First-principles data

An O atom (in C5H7O2; bonded to C; accepting 2 H bonds from O) of reacted acetylacetone (enol) (split into C5H7O2 (on Hf) and H (on O)) on hydroxylated monoclinic HfO2(001), with 7.6 bridging OH per nm² (coverage 0.95 per nm²) was studied in r²SCAN ΔSCF on r²SCAN+rVV10 geometries (remark: not checked against measurements; other products may be lower), where its core-level O 1s binding-energy shift (relative to O bonded to C in gaseous Hacac) equals -1.03 eV, its initial-state part of the O 1s shift (relative to O bonded to C in gaseous Hacac) equals 0.19 eV and its final-state (screening) part of the O 1s shift (relative to O bonded to C in gaseous Hacac) equals -1.22 eV.
Within HSE06 ΔSCF on r²SCAN geometries, an O atom (neighbours Ga at 1.90 Å (which has 4 O), Zn at 1.94 Å (4 O), Zn at 1.98 Å (3 O), Zn at 2.06 Å (4 O); 3.45 Å from the defect) at an O vacancy (charge 0; the missing O was bonded to 4 Zn; nearest metals Zn at 1.5 Å, Zn at 1.8 Å, Zn at 1.9 Å, Zn at 2.8 Å and Zn at 3.3 Å) in amorphous mixed oxide of indium, gallium and zinc in the atomic proportions 1:1:4 (remark: not checked against measurements; a learned potential made the glass) is found to have a core-level O 1s binding-energy shift (relative to its element's mean in the defect-free film) of 0.27 eV.